HSE06 run on ordered In0.25Al0.75As [P-43m, No. 215], Sn on the Al site (Sn_Al), an ordered alloy (remark: a lower state may be missing; a charge may not be stable; this method missed its lab check on levels) finished: zero-phonon line (ZPL) for hole capture at q = 0 = 1.94 eV, relaxation energy for hole capture in charge state 0 = 0.23 eV, mean phonon energy Eph for capture of a hole by the 0 charge state = 28 meV, lower limit of the Huang-Rhys parameter for hole capture at q = 0 = 8.1, classical hole capture barrier from the configuration coordinate diagram (initial charge 0) = 3.20 eV, PL band maximum ħω_max for radiative capture of a VBM hole in charge state 0 = 1.71 eV
r²SCAN with HSE06 band edges run on Al7BN8 [Cm], bismuth-for-aluminum substitution, an ordered alloy, on the 4b site with 4 N neighbours at a mean 1.88 Å finished: zero-phonon energy for electron capture at a centre of charge +1 = 2.97 eV, relaxation energy for electron capture in charge state +1 = 0.74 eV, mean phonon energy ħω for electron capture at q = +1 = 89 meV, HR factor S, lower limit (e⁻ capture, charge state +1) = 8.2, classical activation energy for non-radiative electron capture by a centre of charge +1 = 1.69 eV, emission linewidth at 300 K for electron capture by the +1 charge state = 0.62 eV
DD-RSH-CAM run on ordered ZnSe0.25S0.75 [P-43m, No. 215], interstitial Mo atom (Mo_i), an ordered alloy (remark: a lower state may be missing; this method missed its lab check on levels) finished: zero-phonon line (ZPL) for hole capture at q = +1 = 2.10 eV, relaxation energy for hole capture in charge state +1 = 0.31 eV, mean phonon energy Eph for capture of a hole by the +1 charge state = 29 meV, lower limit of the Huang-Rhys parameter for hole capture at q = +1 = 10.9, classical hole capture barrier from the configuration coordinate diagram (initial charge +1) = 2.55 eV, PL band maximum ħω_max for radiative capture of a VBM hole in charge state +1 = 1.78 eV
DD-RSH-CAM run on zinc-blende AlP [F-43m], Ba on Al's site (remark: this method missed its lab check on levels) finished: zero-phonon line (ZPL) for hole capture at q = -1 = 1.44 eV, relaxation energy for hole capture in charge state -1 = 0.31 eV, mean phonon energy Eph for capture of a hole by the -1 charge state = 33 meV, lower limit of the Huang-Rhys parameter for hole capture at q = -1 = 9.2, classical hole capture barrier from the configuration coordinate diagram (initial charge -1) = 1.04 eV, PL band maximum ħω_max for radiative capture of a VBM hole in charge state -1 = 1.13 eV
HSE06 run on ordered In0.5Al0.5P [P-4m2, No. 115], interstitial As atom (As_i) (remark: a lower state may be missing; this method missed its lab check on levels) finished: zero-phonon line (ZPL) for hole capture at q = 0 = 1.18 eV, relaxation energy for hole capture in charge state 0 = 0.93 eV
DD-RSH-CAM run on alpha-quartz germania, Mn on the Ge site (Mn_Ge) (remark: this method missed its lab check on levels) finished: zero-phonon energy for electron capture at a centre of charge 0 = 4.36 eV, relaxation energy for electron capture in charge state 0 = 1.55 eV, mean phonon energy ħω for electron capture at q = 0 = 103 meV, HR factor S, lower limit (e⁻ capture, charge state 0) = 15.1, classical activation energy for non-radiative electron capture by a centre of charge 0 = 1.28 eV, emission peak energy for radiative electron capture in charge state 0 = 2.81 eV
r²SCAN with HSE06 band edges run on ordered Mg0.125Zn0.875Se [F-43m, No. 216], Ru on the Mg site (Ru_Mg), an ordered alloy finished: zero-phonon energy for electron capture at a centre of charge +2 = 1.85 eV, relaxation energy for electron capture in charge state +2 = 0.31 eV, mean phonon energy ħω for electron capture at q = +2 = 22 meV, HR factor S, lower limit (e⁻ capture, charge state +2) = 14.3, classical activation energy for non-radiative electron capture by a centre of charge +2 = 1.92 eV, emission linewidth at 300 K for electron capture by the +2 charge state = 0.31 eV
HSE06 run on GaAl7N8 [Cm], Sr on Al's site, an ordered alloy, on the 2a site with 4 N neighbours at a mean 1.90 Å (remark: a lower state may be missing; not checked against measurements) finished: zero-phonon energy for electron capture at a centre of charge 0 = 3.90 eV, relaxation energy for electron capture in charge state 0 = 0.82 eV, mean phonon energy ħω for electron capture at q = 0 = 68 meV, HR factor S, lower limit (e⁻ capture, charge state 0) = 12.1, classical activation energy for non-radiative electron capture by a centre of charge 0 = 2.88 eV, emission peak energy for radiative electron capture in charge state 0 = 3.08 eV
r²SCAN with HSE06 band edges + a polaron self-interaction correction run on rhombohedral ordered PbZr0.5Ti0.5O3 [R3m], erbium dopant on a lead site, on the 3a site with 9 O neighbours at a mean 2.77 Å (remark: this method missed its lab check on levels) finished: zero-phonon line (ZPL) for hole capture at q = 0 = 3.33 eV, relaxation energy for hole capture in charge state 0 = 0.75 eV, mean phonon energy Eph for capture of a hole by the 0 charge state = 77 meV, lower limit of the Huang-Rhys parameter for hole capture at q = 0 = 9.8, classical hole capture barrier from the configuration coordinate diagram (initial charge 0) = 2.20 eV, emission linewidth at 300 K for hole capture by the 0 charge state = 0.60 eV
DD-RSH-CAM run on 2H-molybdenum ditelluride [P6_3/mmc, No. 194], interstitial Co atom (Co_i) (remark: a lower state may be missing; this method missed its lab check on levels) finished: zero-phonon energy for electron capture at a centre of charge +1 = 0.72 eV, relaxation energy for electron capture in charge state +1 = 0.07 eV, emission peak energy for radiative electron capture in charge state +1 = 0.65 eV, emission linewidth at 300 K for electron capture by the +1 charge state = 0.14 eV